Computed values

| crystal | space group | system | theory | remark | result |
|---|---|---|---|---|---|
| GaAs | - | V_Ga-O_As associate, net charge -2 e | r²SCAN | - | Ga Bader charge averaged over 3 atoms located 2.7 Å from the center of the defect 0.92 e; As Bader charge averaged over 3 atoms located 3.0 Å from the center of the defect -0.53 e; Ga Bader charge averaged over 6 atoms located 4.2 Å from the center of the defect 0.63 e; As Bader charge averaged over 3 atoms located 4.8 Å from the center of the defect -0.68 e |
| GaN | - | H_i-F_N associate, net charge +1 e | r²SCAN | - | QTAIM charge of a single Ga atom 1.9 Å away from the defect centre 1.56 e; QTAIM charge of a single Ga atom 2.1 Å away from the defect centre 1.52 e; Ga Bader charge averaged over 2 atoms located 2.4 Å from the center of the defect 1.67 e; N Bader charge averaged over 2 atoms located 3.0 Å from the center of the defect -1.60 e; N Bader charge averaged over 3 atoms located 3.1 Å from the center of the defect -1.60 e; QTAIM charge of a single Ga atom 3.1 Å away from the defect centre 1.63 e |
| amorphous InGaZnO4 with 6.9 OH per nm² | - | surface Ga atom (bonded to 5 O; 4.3 Å below the adsorbate-free surface's top heavy atom) beside intact adsorbed SiF4, coverage 0.86 per nm² | r2SCAN on r2SCAN+rVV10 geometries | one small patch, and a learned potential made the glass; the surface is metastable, as it has a lower form; a bond of the surface opens | net Bader charge of the gallium atom in the ground state 1.92 e; Bader charge on Ga in the core-hole state, including the charge of the hole 2.30 e |
| CuAu-type InGaAs2 | - | V_As center, In and Ga in alternate (001) planes (the real alloy is mostly random), charge +1, atom: Ga with 3 As at 2.40 to 2.41 Å, 3.0 Å from the defect | r²SCAN | the vacancy's electrons may be shared out unevenly | net Bader charge on Ga in the ground state 0.61 e; shift in the QTAIM atomic charge of Ga from its value in the defect-free crystal -0.07 e |
| beta-Ga2O3 | - | Ta_Ga center, charge +2, on the Ga site with 6 O at 1.94 to 2.07 Å, atom: Ga with 6 O at 1.90 to 2.18 Å, 3.1 Å from the defect | r²SCAN | - | net Bader charge on Ga in the ground state 2.00 e; shift in the QTAIM atomic charge of Ga from its value in the defect-free crystal 0.00 e |
| Ge | Fd-3m | Ge-site Ga at the (111) ISF, net charge -1 e | r2SCAN (VASP) | - | Bader charge on Ga at the site closest to the fault plane 0.3 e; d_min(Ga–Ge) at the site closest to the fault plane 2.434 Å; off-site shift Δr(Ga) at the site closest to the fault 0.00 Å; Q_Bader(Ga), far from the fault 0.3 e; shortest Ga–Ge bond length far from the fault 2.429 Å; off-center displacement of Ga far from the fault 0.01 Å |